Calculated properties

| formula | case | method | remark | energy relative to AbBcA BcAaB stacking [meV per unit cell] | interlayer spacing between the facing atomic planes [Å] |
|---|---|---|---|---|---|
| bilayer of α-In2Se3-type Ga2S3 (fourfold side up) on α-In2Se3-type Ga2S3 (fourfold side down) midway between AbBcA BcAaB and AbBcA CaBbC stacking | sites lettered from the bottom, anions in capitals | rev-vdW-DF2 | not checked against measurements; sensitive to the choice of valence shells | 20.23 | 3.187 |